We ran r2SCAN on Y2Pt4AlSi3 (space group P-4m2) and found that its Y-4d N(EF) per eV per Y atom is 0.71, its Pt-5d N(EF) per eV per Pt atom is 0.36, its Al-3p N(EF) per eV per Al atom is 0.35 and its Si-3p N(EF) per eV per Si atom is 0.36.
We ran r2SCAN on Zr3TaC2N2 (space group R-3m, no. 166) and found that its Zr-4d N(EF) per eV per Zr atom is 0.43, its Ta-5d N(EF) per eV per Ta atom is 0.45, its C-2p N(EF) per eV per C atom is 0.13 and its N-2p N(EF) per eV per N atom is 0.12.
We ran r2SCAN on YMg2Rh3 (space group P-3m1, no. 164) and found that its Y-4d N(EF) per eV per Y atom is 0.29 and its Rh-4d N(EF) per eV per Rh atom is 0.58.
We ran r2SCAN on Mg3NiAl3Ge2 (space group P-62m, no. 189) and found that its Ni-3d N(EF) per eV per Ni atom is 0.068, its Al-3p N(EF) per eV per Al atom is 0.15, its Ge-4s N(EF) per eV per Ge atom is 0.008 and its Ge-4p N(EF) per eV per Ge atom is 0.36.
We ran r2SCAN on Ta3Ga2 (space group P4/mbm) and found that its Ta-5d N(EF) per eV per Ta atom is 0.43, its Ga-4s N(EF) per eV per Ga atom is 0.004 and its Ga-4p N(EF) per eV per Ga atom is 0.070.
When DyCr6Ge6 (space group Amm2, no. 38) is calculated with r2SCAN, the Dy-5d N(EF) per eV per Dy atom is 0.39, the Cr-3d N(EF) per eV per Cr atom is 0.45, the Ge-4s N(EF) per eV per Ge atom is 0.024 and the Ge-4p N(EF) per eV per Ge atom is 0.12.
We ran r2SCAN on Y3RuSn2 (space group Pnma, no. 62) and found that its Y-4d N(EF) per eV per Y atom is 0.51, its Ru-4d N(EF) per eV per Ru atom is 0.97, its Sn-5s N(EF) per eV per Sn atom is 0.010 and its Sn-5p N(EF) per eV per Sn atom is 0.51.
When Ba2Pd5As4 (space group Fmmm, no. 69) is calculated with r2SCAN, the Ba-5d N(EF) per eV per Ba atom is 0.26, the Pd-4d N(EF) per eV per Pd atom is 0.25, the As-4s N(EF) per eV per As atom is 0.032 and the As-4p N(EF) per eV per As atom is 0.51.